Calculated properties

GeAsSe glass (atomic ratio Ge:As:Se = 22:47:31) by r2SCAN with HSE06's shift (remark: a learned potential made the glass; this method failed a lab check: Tauc gap, between like materials) -> calculated Tauc gap 0.951 eV
Si–Sr–Zn–O glass (20.6 at.% Si, 15.5 at.% Sr, 3.6 at.% Zn and 60.3 at.% O) by r2SCAN with HSE06's shift (remark: a learned potential made the glass) -> calculated Tauc gap 5.56 eV, refractive index at 633 nm 1.645
amorphous La88Al12 oxynitride with 32% N by r2SCAN with HSE06's shift (remark: a learned potential made the glass) -> calculated Tauc gap 3.05 eV, refractive index at 633 nm 2.301
GeAsTe glass (atomic ratio Ge:As:Te = 39:22:39) by r2SCAN with HSE06's shift (remark: a learned potential made the glass; this method failed a lab check: Tauc gap, between like materials) -> calculated Tauc gap 0.346 eV
Sn–In–Si–Ga–O glass (13.2 at.% Sn, 9.7 at.% In, 7.9 at.% Si, 5 at.% Ga and 64.2 at.% O) by r2SCAN with HSE06's shift (remark: a learned potential made the glass) -> calculated Tauc gap 2.95 eV, refractive index at 633 nm 1.911
GeSeS glass (atomic ratio Ge:Se:S = 48:5:47) by r2SCAN with HSE06's shift (remark: a learned potential made the glass; this method failed a lab check: Tauc gap, between like materials) -> calculated Tauc gap 1.05 eV
Si–Na–O glass (30.6 at.% Si, 5.4 at.% Na and 64 at.% O) by r2SCAN with HSE06's shift (remark: a learned potential made the glass) -> calculated Tauc gap 7.01 eV, refractive index at 633 nm 1.461
Nb–Bi–La–Zn–O glass (16.2 at.% Nb, 8.3 at.% Bi, 5.2 at.% La, 4.8 at.% Zn and 65.5 at.% O) by r2SCAN with HSE06's shift (remark: a learned potential made the glass) -> calculated Tauc gap 3.98 eV, refractive index at 633 nm 2.236
amorphous La39Sc34Hf27 oxide by r2SCAN with HSE06's shift (remark: a learned potential made the glass) -> calculated Tauc gap 5.38 eV, refractive index at 633 nm 2.087
amorphous Ti58Zn27Ta15 oxide by r2SCAN with HSE06's shift (remark: a learned potential made the glass) -> calculated Tauc gap 4.16 eV, refractive index at 633 nm 2.262
Si–Al–Y–O–N glass (31.1 at.% Si, 7.9 at.% Al, 2.5 at.% Y, 20.5 at.% O and 38.1 at.% N) by r2SCAN with HSE06's shift (remark: a learned potential made the glass) -> calculated Tauc gap 4.83 eV, refractive index at 633 nm 1.896
amorphous Si68Ca32 oxynitride with 54% N by r2SCAN with HSE06's shift (remark: a learned potential made the glass) -> calculated Tauc gap 5.04 eV, refractive index at 633 nm 1.844
GaGeSbTe glass (atomic ratio Ga:Ge:Sb:Te = 17:6:27:50) by r2SCAN with HSE06's shift (remark: a learned potential made the glass; this method failed a lab check: Tauc gap, between like materials) -> calculated Tauc gap 0.689 eV
Al–Mg–O glass (23.8 at.% Al, 20.3 at.% Mg and 55.9 at.% O) by r2SCAN with HSE06's shift (remark: a learned potential made the glass) -> calculated Tauc gap 4.87 eV, refractive index at 633 nm 1.664
Ba–Ti–Te–O glass (12.8 at.% Ba, 2.6 at.% Ti, 22.2 at.% Te and 62.4 at.% O) by r2SCAN with HSE06's shift (remark: a learned potential made the glass) -> calculated Tauc gap 3.81 eV, refractive index at 633 nm 1.965
Si–Y–O–N glass (28.8 at.% Si, 11.2 at.% Y, 31.2 at.% O and 28.8 at.% N) by r2SCAN with HSE06's shift (remark: a learned potential made the glass) -> calculated Tauc gap 4.63 eV, refractive index at 633 nm 1.915
GeSeS glass (atomic ratio Ge:Se:S = 33:34:33) by r2SCAN with HSE06's shift (remark: a learned potential made the glass; this method failed a lab check: Tauc gap, between like materials) -> calculated Tauc gap 1.81 eV
Hf–Zr–Ti–O glass (18.7 at.% Hf, 13 at.% Zr, 1.7 at.% Ti and 66.7 at.% O) by r2SCAN with HSE06's shift (remark: a learned potential made the glass) -> calculated Tauc gap 4.71 eV, refractive index at 633 nm 2.142
GeTeSe glass (atomic ratio Ge:Te:Se = 23:44:33) by r2SCAN with HSE06's shift (remark: a learned potential made the glass; this method failed a lab check: Tauc gap, between like materials) -> calculated Tauc gap 0.774 eV
SiTe glass (atomic ratio Si:Te = 44:56) by r2SCAN with HSE06's shift (remark: a learned potential made the glass; this method failed a lab check: Tauc gap, between like materials) -> calculated Tauc gap 1.21 eV
Si–Ca–O glass (28.3 at.% Si, 7.5 at.% Ca and 64.2 at.% O) by r2SCAN with HSE06's shift (remark: a learned potential made the glass) -> calculated Tauc gap 6.98 eV, refractive index at 633 nm 1.531
Y–Ti–Hf–Si–O glass (13.1 at.% Y, 11 at.% Ti, 6.7 at.% Hf, 4.6 at.% Si and 64.5 at.% O) by r2SCAN with HSE06's shift (remark: a learned potential made the glass) -> calculated Tauc gap 4.51 eV, refractive index at 633 nm 2.040
amorphous Si70Y18Ca12 oxynitride with 47% N by r2SCAN with HSE06's shift (remark: a learned potential made the glass) -> calculated Tauc gap 4.80 eV, refractive index at 633 nm 1.879
Si–Mg–O–N glass (27.7 at.% Si, 16.2 at.% Mg, 25.2 at.% O and 30.9 at.% N) by r2SCAN with HSE06's shift (remark: a learned potential made the glass) -> calculated Tauc gap 4.67 eV, refractive index at 633 nm 1.829
Al–Ba–Hf–O glass (30.3 at.% Al, 6.1 at.% Ba, 4 at.% Hf and 59.6 at.% O) by r2SCAN with HSE06's shift (remark: a learned potential made the glass) -> calculated Tauc gap 5.91 eV, refractive index at 633 nm 1.716
GeTeSe glass (atomic ratio Ge:Te:Se = 30:15:55) by r2SCAN with HSE06's shift (remark: a learned potential made the glass; this method failed a lab check: Tauc gap, between like materials) -> calculated Tauc gap 1.19 eV
GeSbTeSe glass (atomic ratio Ge:Sb:Te:Se = 22:22:22:34) by r2SCAN with HSE06's shift (remark: a learned potential made the glass; this method failed a lab check: Tauc gap, between like materials) -> calculated Tauc gap 0.883 eV
Hf–Si–O–N glass (19.7 at.% Hf, 14.9 at.% Si, 57.5 at.% O and 7.8 at.% N) by r2SCAN with HSE06's shift (remark: a learned potential made the glass) -> calculated Tauc gap 4.99 eV, refractive index at 633 nm 1.920
Zr–Y–Hf–O–N glass (24.8 at.% Zr, 7.4 at.% Y, 3.2 at.% Hf, 59.4 at.% O and 5.2 at.% N) by r2SCAN with HSE06's shift (remark: a learned potential made the glass) -> calculated Tauc gap 4.19 eV, refractive index at 633 nm 2.213
Si–Zr–Al–O–N glass (21.5 at.% Si, 10 at.% Zr, 8.4 at.% Al, 29.5 at.% O and 30.7 at.% N) by r2SCAN with HSE06's shift (remark: a learned potential made the glass) -> calculated Tauc gap 3.82 eV, refractive index at 633 nm 2.029
amorphous Al57Si36Ca7 oxide by r2SCAN with HSE06's shift (remark: a learned potential made the glass) -> calculated Tauc gap 6.21 eV, refractive index at 633 nm 1.576
amorphous B65Al35 oxide by r2SCAN with HSE06's shift (remark: a learned potential made the glass) -> calculated Tauc gap 6.99 eV, refractive index at 633 nm 1.518